Computed values

Task: estimate the BKS (force field) result for beta-quartz silica (4 GPa).
Answer: enthalpy relative to the P41212 structure -13.31 meV/atom